Simulation summary

At the DFT (r2SCAN) level, a Na_K^{0} center (next to 4 As, 4 K and 3 Na) in ordered Rb0.5K1.5NaAs (P3m1) (32-atom supercell, referenced to the pure elements) shows a defect formation energy of 0.1 eV.
According to hybrid DFT (HSE06), AcScTeO6 (P312) has a lattice parameter a of 5.361 Å, a length of lattice vector c of 5.304 Å, a calculated density of 6.233 g/cm3, an average distance from each atom to its closest neighbor of 2.011 Å and a min. internuclear distance of 1.922 Å.
At the DFT (r2SCAN) level, a (110)-oriented hollandite-type manganese dioxide surface (film thickness 20.6 Å) (remark: not the ground state) shows a maximum spin magnetic moment on a single atom of 2.689 μ_B.
According to DFT-PBEsol, Zr6V5BiC2 (R3m) (mid pair) (remark: doubtful: the reference from which the result counts may be unsound) has a pair binding energy (negative = bound) of 0.024 eV.
According to hybrid DFT (HSE06), a P_S center (3-fold site) in V3Ag2SbS6 (P31m) (1 out of 18) has a DOS within ~0.4 eV of E_F of 0.394 states/eV per atom.
According to hybrid DFT (HSE06), a (100)-oriented HfFe4Ge2 surface (P42/mnm) (film thickness 3.5 Å) has a net spin moment of 1.7 μB/atom.
According to DFT (r2SCAN), Ta2Mo3Fe (R-3m) has a DOS within ~0.4 eV of E_F of 0.743 states/eV per atom, a spin polarization ratio near the Fermi energy of 13.84 % and a maximum spin magnetic moment on a single atom of 2.725 μ_B.
According to DFT (r2SCAN), the (100) surface of SrRhPdP2 (I-4m2) (8.3 Å film) has an average distance from each atom to its closest neighbor of 2.484 Å, a distance between the top and bottom atomic planes of the slab of 6.603 Å and a min. internuclear distance of 2.295 Å.
According to hybrid DFT (HSE06), a (11-20)-oriented V4InC2As surface (P-6m2) (film thickness 6.0 Å) has a DOS within ~0.2 eV of E_F of 0.556 states/eV per atom.
According to hybrid DFT (HSE06), Pd9GaSn2 (P4/mmm) has a DOS within ~0.4 eV of E_F of 0.460 states/eV per atom, a VRH shear modulus G of 51.31 GPa, a Hill Young's modulus E_H of 139.4 GPa, an elastic stiffness coefficient c11 of 205.7 GPa, an elastic stiffness coefficient c12 of 149.4 GPa and an elastic stiffness coefficient c13 of 141.3 GPa.
At the PET-OMat-S (machine-learned potential) level, a Ca_i^{0} center in CaHfAg2Sb4 (P4mm) (32-atom supercell, referenced to the pure elements) shows a defect formation energy of 0.8 eV.
At the PET-OMAD-S+D3(BJ) (machine-learned potential) level, a (11-20)-oriented barium zinc oxysulfide surface (P3m1) (film thickness 8.0 Å) shows an E_surf of 0.8 J/m2.